Computed values

| Formula | Method | Energy from the start [eV] |
|---|---|---|
| Si: the Si(001) surface with 3 Ge and 1 Si added, structure c993c0 | r2SCAN meta-GGA | -1.63 |